Calculated properties

When Ca4Mg3H14 (space group P-62m) is calculated with PBEsol, the lattice constant a is 6.162 Å and the lattice constant c is 6.804 Å.